First-principles data

Task: estimate the LDA result for a neutral vacancy on the Ga sublattice in GaAl2BN4 [Pm, #6] (periodic cell with 32 atoms).
Answer: net magnetic moment of the simulation cell (spin only) 2.901 Bohr magnetons and largest local spin magnetic moment μ_spin 0.256 Bohr magnetons

Task: estimate the HSE06 result for a neutral As vacancy in Al2AsSb [P3m1] (36-atom cell).
Answer: net magnetic moment of the simulation cell (spin only) 1 Bohr magnetons and largest local spin magnetic moment μ_spin 0.049 Bohr magnetons

Q: What does PBE give for P at the Se position in B2CSe [R3m, #160] (1 of 7 replaced) (remark: doubtful: the moment doesn't fit the electron count, so bands are partly filled on this k-mesh)?
A: The net magnetic moment of the simulation cell (spin only) is 0.550 Bohr magnetons and the largest local spin magnetic moment μ_spin is 0.031 Bohr magnetons.

Q: What does PBE give for O substituting for F in InHF2 [P4/mmm] (12.5% O)?
A: The net magnetic moment of the simulation cell (spin only) is 1 Bohr magnetons.

Task: estimate the LDA result for a neutral vacancy on the Ga sublattice (site 1 of 2) in β-gallium sesquiselenide [Cc, #9] (periodic cell with 30 atoms) (remark: doubtful: the moment doesn't fit the electron count, so bands are partly filled on this k-mesh).
Answer: net magnetic moment of the simulation cell (spin only) 0.729 Bohr magnetons and largest local spin magnetic moment μ_spin 0.187 Bohr magnetons

Task: estimate the PBE result for a neutral H interstitial in LaYO3 (lanthanum yttriate) [P1, #1] (periodic cell with 30 atoms).
Answer: net magnetic moment of the simulation cell (spin only) 1 Bohr magnetons and largest local spin magnetic moment μ_spin 0.077 Bohr magnetons

Q: What does PBEsol give for I substituting for S in antifluorite Rb2S [Fm-3m] (6.25% I) (remark: doubtful: the moment doesn't fit the electron count, so bands are partly filled on this k-mesh)?
A: The net magnetic moment of the simulation cell (spin only) is 0.750 Bohr magnetons and the largest local spin magnetic moment μ_spin is 0.005 Bohr magnetons.

Task: estimate the PBEsol result for a neutral vacancy on the Ga sublattice (site 2 of 3) in In3Ga3As5Sb [P3m1, #156] (periodic cell with 36 atoms) (remark: doubtful: the moment doesn't fit the electron count, so bands are partly filled on this k-mesh).
Answer: net magnetic moment of the simulation cell (spin only) 0.704 Bohr magnetons and largest local spin magnetic moment μ_spin 0.043 Bohr magnetons

Q: What does r²SCAN give for P at the O position (site 1 of 2) in GeSiO4 [C222_1, #20] (1 of 16 replaced)?
A: The net magnetic moment of the simulation cell (spin only) is 1 Bohr magnetons and the largest local spin magnetic moment μ_spin is 0.365 Bohr magnetons.

Task: estimate the LDA result for Ag at the Si position (site 2 of 3) in SiO2 (silicon(IV) oxide) [C2, #5] (1 of 8 replaced).
Answer: net magnetic moment of the simulation cell (spin only) 1 Bohr magnetons and largest local spin magnetic moment μ_spin 0.147 Bohr magnetons

Q: What does LDA give for a neutral Cu interstitial in ZnSiN2 (zinc silicon nitride) [P3m1, #156] (periodic cell with 36 atoms)?
A: The net magnetic moment of the simulation cell (spin only) is 1 Bohr magnetons and the largest local spin magnetic moment μ_spin is 0.301 Bohr magnetons.

Task: estimate the PBE+D3 result for a neutral vacancy on the Mg sublattice (site 1 of 2) in Mg2Zn3O5 [R3m, #160] (periodic cell with 30 atoms).
Answer: net magnetic moment of the simulation cell (spin only) 1.914 Bohr magnetons and largest local spin magnetic moment μ_spin 0.431 Bohr magnetons

Q: What does r²SCAN give for Ti at the Ga position in Ag2InGaTe4 [I-4, #82] (1 of 5 replaced)?
A: The net magnetic moment of the simulation cell (spin only) is 1 Bohr magnetons and the largest local spin magnetic moment μ_spin is 0.868 Bohr magnetons.

Q: What does PBEsol give for a neutral N vacancy (site 1 of 5) in InAl4N5 [R3m] (40-atom cell) (remark: doubtful)?
A: The net magnetic moment of the simulation cell (spin only) is 0.241 Bohr magnetons and the largest local spin magnetic moment μ_spin is 0.023 Bohr magnetons.

Task: estimate the PBE result for a neutral Cu-on-In antisite in chalcopyrite CuInSe2 [I-42d] (32-atom cell) (remark: doubtful).
Answer: net magnetic moment of the simulation cell (spin only) 0.411 Bohr magnetons and largest local spin magnetic moment μ_spin 0.040 Bohr magnetons

Q: What does rev-vdW-DF2 give for Fe substituting for Mo in WMoSe2Te2 [Pm] (1 in 4)?
A: The net magnetic moment of the simulation cell (spin only) is 2 Bohr magnetons and the largest local spin magnetic moment μ_spin is 1.420 Bohr magnetons.

Q: What does r²SCAN give for a neutral vacancy on the Mg sublattice in rock salt magnesium monosulfide [Fm-3m, #225] (periodic cell with 54 atoms) (remark: doubtful: the moment doesn't fit the electron count, so bands are partly filled on this k-mesh)?
A: The net magnetic moment of the simulation cell (spin only) is 1.246 Bohr magnetons and the largest local spin magnetic moment μ_spin is 0.089 Bohr magnetons.

Q: What does r2SCAN+D3(BJ) give for Nb at the Sn position (next to 6 Se) in Sn2SSe3 [P-3m1, #164] (x_Nb = 25%) (remark: doubtful: the moment doesn't fit the electron count, so bands are partly filled on this k-mesh)?
A: The net magnetic moment of the simulation cell (spin only) is 0.656 Bohr magnetons and the largest local spin magnetic moment μ_spin is 0.544 Bohr magnetons.

Q: What does PBE give for a neutral vacancy on the Ge sublattice in Ge3N4 (trigermanium tetranitride) [I-43d, #220] (periodic cell with 28 atoms)?
A: The net magnetic moment of the simulation cell (spin only) is 4 Bohr magnetons.

Q: What does BLYP give for a neutral vacancy on the Cd sublattice (site 2 of 6) in Cd2SSe [P3m1, #156] (periodic cell with 36 atoms) (remark: doubtful)?
A: The net magnetic moment of the simulation cell (spin only) is 0.363 Bohr magnetons and the largest local spin magnetic moment μ_spin is 0.082 Bohr magnetons.

Q: What does optB88-vdW give for Al substituting for Pb in galena (PbS) [Fm-3m] (1 in 16) (remark: doubtful: the moment doesn't fit the electron count, so bands are partly filled on this k-mesh)?
A: The net magnetic moment of the simulation cell (spin only) is 0.629 Bohr magnetons and the largest local spin magnetic moment μ_spin is 0.315 Bohr magnetons.

Q: What does PBEsol give for Cl at the Se position in sulvanite-type copper vanadium selenide (1 of 16 replaced)?
A: The net magnetic moment of the simulation cell (spin only) is 1.002 Bohr magnetons and the largest local spin magnetic moment μ_spin is 0.892 Bohr magnetons.

Task: estimate the PBEsol result for a neutral Bi vacancy in NaBiTi2O6 [R3] (40-atom cell).
Answer: net magnetic moment of the simulation cell (spin only) 1 Bohr magnetons and largest local spin magnetic moment μ_spin 0.174 Bohr magnetons

Task: estimate the r2SCAN+D3(BJ) result for N at the O position (site 3 of 4) in K6Si2O7 [P2_1/c, #14] (1 of 14 replaced).
Answer: net magnetic moment of the simulation cell (spin only) 1 Bohr magnetons and largest local spin magnetic moment μ_spin 0.522 Bohr magnetons